{"formula": "model native oxide of Cu: Cu2O(100), bridging OH coverage 5.6 per nm²", "case": "MoCl5 adsorbed on a full inhibitor layer of aniline (bound by aniline + OH* → C6H6N* + H2O; 4.2 per nm²), less one molecule per cell,, 1.43 nm² of surface per supercell", "xc": "HSE06-D3(BJ)//r2SCAN+rVV10", "remark": "not checked against measurements; its electronic state is in doubt; the adsorbed precursor is ionized, so this holds only at about one per cell", "molecular E_ads, negative for exothermic adsorption [eV]": -1.96}
{"formula": "amorphous SiO2 after drying, with exposed, strained Si and a free OH coverage of 1.4 per nm²", "case": "Si2H6 adsorbed, 1.45 nm² of surface per supercell", "xc": "optB88-vdW//r2SCAN+rVV10", "remark": "not checked against measurements; a lower, reacted state exists; one patch of a glass that a learned potential made; the slab has a lower form", "molecular E_ads, negative for exothermic adsorption [eV]": -0.68}
{"formula": "Si(110), with one H on each top Si atom", "case": "B2H6 adsorbed, 1.25 nm² cell", "xc": "HSE06-D3(BJ)//r2SCAN+rVV10", "remark": "not checked against measurements", "molecular E_ads, negative for exothermic adsorption [eV]": -0.23}
{"formula": "bare W(110)", "case": "HfCl4 adsorbed on a full inhibitor layer of isopropanol (bound by iPrOH → C3H7O* + ½ H2; 4.0 per nm²), less one molecule per cell,, 1.48 nm² cell", "xc": "r2SCAN+rVV10", "remark": "not checked against measurements", "molecular E_ads, negative for exothermic adsorption [eV]": -0.37}
{"formula": "clean Cu(111)", "case": "H2O adsorbed on a full inhibitor layer of acetylacetone (enol) (bound by Hacac → C5H7O2* + ½ H2; 2.7 per nm²), 1.48 nm² of surface per supercell", "xc": "optB88-vdW//r2SCAN+rVV10", "remark": "r2SCAN+rVV10 missed its lab check on layers' densities and losses; includes a rearrangement of the surface", "molecular E_ads, negative for exothermic adsorption [eV]": -0.72}
{"formula": "clean Mo(110)", "case": "MoO2Cl2 adsorbed on a full inhibitor layer of 1,3-dimethylimidazol-2-ylidene (bound by IMe → C5H7N2* + ½ H2; 2.6 per nm²), less one molecule per cell,, 1.54 nm² of surface per supercell", "xc": "r2SCAN+rVV10", "remark": "not checked against measurements; its electronic state is in doubt", "molecular E_ads, negative for exothermic adsorption [eV]": -5.30}
{"formula": "a-Al2O3 slab with 7.2 surface OH per nm²", "case": "MoO2Cl2 adsorbed on a full inhibitor layer of chlorotrimethylsilane (bound by SiMe3Cl + H* → SiC3H9* + HCl; 2.7 per nm²), less one molecule per cell,, 1.11 nm² of surface per supercell", "xc": "ωB97M-V//r2SCAN+rVV10", "remark": "not checked against measurements; one patch of a glass that a learned potential made; the slab has a lower form", "molecular E_ads, negative for exothermic adsorption [eV]": -1.18}
{"formula": "amorphous MoO3, OH coverage 4.1 nm⁻² (native MoOx model)", "case": "MoCl5 adsorbed on a full inhibitor layer of aniline (bound by aniline + OH* → C6H6N* + H2O; 2.7 per nm²), 1.46 nm² of surface per supercell", "xc": "optB88-vdW//r2SCAN+rVV10", "remark": "not checked against measurements; one patch of a glass that a learned potential made", "molecular E_ads, negative for exothermic adsorption [eV]": -1.33}
{"formula": "a-Si3N4 with 4.3 NH2/nm² and 4.3 NH/nm²", "case": "tetrakis(dimethylamido)hafnium adsorbed on a full inhibitor layer of benzotriazole (bound by benzotriazole + NH2* → C6H4N3* + NH3; 3.4 per nm²), less one molecule per cell,, 1.16 nm² of surface per supercell", "xc": "HSE06-D3(BJ)//r2SCAN+rVV10", "remark": "not checked against measurements; one patch of a glass that a learned potential made; the slab has a lower form", "molecular E_ads, negative for exothermic adsorption [eV]": -1.10}
{"formula": "bare amorphous HfO2", "case": "MoOCl4 adsorbed, 1.19 nm² cell", "xc": "r2SCAN+rVV10", "remark": "one patch of a glass that a learned potential made; the adsorbed molecule has a nearly broken bond", "molecular E_ads, negative for exothermic adsorption [eV]": -2.93}
{"formula": "clean Ru(0001)", "case": "RuO4 adsorbed on a full inhibitor layer of iodoethane (bound by EtI → C2H4* + I* + ½ H2; 2.5 per nm²), less one molecule per cell,, 1.57 nm² of surface per supercell", "xc": "r2SCAN+rVV10", "remark": "not checked against measurements", "molecular E_ads, negative for exothermic adsorption [eV]": -4.65}
{"formula": "hydroxylated monoclinic ZrO2(-111), with 4.5 bridging OH per nm², carrying the product of Mo(CO)6 → Mo(CO)5* + CO", "case": "H2 adsorbed, 1.33 nm² of surface per supercell", "xc": "HSE06-D3(BJ)//r2SCAN+rVV10", "remark": "not checked against measurements", "molecular E_ads, negative for exothermic adsorption [eV]": -0.22}
{"formula": "TiN(111) slab with F adatoms filling all the positions that would continue the N sublattice", "case": "H2 adsorbed, 0.93 nm² of surface per supercell", "xc": "rev-vdW-DF2//r2SCAN+rVV10", "remark": "not checked against measurements", "molecular E_ads, negative for exothermic adsorption [eV]": -0.05}
{"formula": "amorphous TiO2 with 4.1 OH per nm²", "case": "bis(ethylcyclopentadienyl)ruthenium adsorbed on a full inhibitor layer of bis(dimethylamino)dimethylsilane (bound by SiMe2(NMe2)2 + H* → SiC4H12N* + C2H7N; 2.0 per nm²), 1.46 nm² cell", "xc": "optB88-vdW//r2SCAN+rVV10", "remark": "not checked against measurements; one patch of a glass that a learned potential made", "molecular E_ads, negative for exothermic adsorption [eV]": -1.04}
{"formula": "fully OH-covered 4H-SiC(0001) with one OH on each top Si site", "case": "tetrakis(dimethylamido)hafnium adsorbed, 0.98 nm² of surface per supercell", "xc": "rev-vdW-DF2//r2SCAN+rVV10", "remark": "not checked against measurements; on the hexagonally stacked one of this polytype's two terraces", "molecular E_ads, negative for exothermic adsorption [eV]": -0.68}
{"formula": "bare Co(0001)", "case": "Mo(C6H6)2 adsorbed, 0.84 nm² cell", "xc": "rev-vdW-DF2//r2SCAN+rVV10", "remark": "this method missed its lab check on desorption; a structure isn't fully relaxed; crowded by its periodic images; the adsorbed molecule has a nearly broken bond", "molecular E_ads, negative for exothermic adsorption [eV]": -2.17}